Within r2SCAN+rVV10, BCl3 adsorbed on hydroxylated monoclinic ZrO2(-111), with 2.3 terminal OH, 2.3 bridging OH and 2.3 H2O per nm² (coverage 0.75 per nm², intact) (remark: a bond of the surface opens) is found to have a d_min(Cl_ads-Zr_surf) of 2.75 angstrom, a d_min(B_ads-O_surf) of 1.36 angstrom, a shortest H-bond distance r(H···Cl), surface O-H donor of 2.29 angstrom and a largest Δd(B-Cl) on adsorption of 0.311 angstrom.